Computed values

PBEsol on HSE06 geometries predicts that a substitutional Ag impurity (Ag_C) in C in Fd-3m, no. 227 (charge +2, spin 1/2, about C3v symmetry, nucleus: C with 4 C at 1.52 to 1.54 Å, 5.45 Å from the atom with the most spin, mean of 3 alike) has a ¹³C Fermi contact term a of 5.84 MHz, a dipolar ¹³C hyperfine coupling constant T (A∥ = a_iso + 2T) of 1.11 MHz and a Voronoi atomic spin population ρ of 0.008 electrons.
r²SCAN on HSE06 geometries predicts that a Be-for-Si substitution (Be_Si) in 3C-SiC (3C polytype, charge -1, spin 1/2, about C3v symmetry, nucleus: C with 1 Be at 1.82 Å and 3 Si at 1.85 to 1.86 Å, 3.22 Å from the atom with the most spin, mean of 3 alike) (remark: in a test radical the isotropic part was over 25% off the all-electron value) has a ¹³C Fermi contact term a of 12.3 MHz and a dipolar ¹³C hyperfine coupling constant T (A∥ = a_iso + 2T) of 4.35 MHz.